Computed values

monoanion [Pb(C2O4)(OH)(H2O)]⁻ in water solution, distorted seesaw, singlet, ligand bound by 2 carboxyl O; ligand, in any protonation state: oxalate | ωB97M-V/SMD//B3LYP-D4 with no outer waters | Pb IAO atomic charge: 1.24 e | oxalate ligand IAO charge: -1.63 e | intrinsic atomic orbital (IAO) charge of the hydroxo ligand: -0.67 e | sum of IAO atomic charges over the coordinated water molecule: 0.06 e | partial charge on the most positive H atom from intrinsic atomic orbital analysis: 0.417 e